Computed values

compound	symmetry	system	theory	remark	near-Fermi-level density of states (DOS, window half-width ≈ 0.4 eV) [states/eV per atom]
La2Rh4Ge3Si	P-4m2	-	PBEsol	-	0.611
W2MoAl8	C2/m	Hg substituting for Al (next to 7 Al and 5 W), 1 in 24	HSE06	doubtful: the average over energy may be far from the value at the Fermi level itself, and can even change the other way	0.134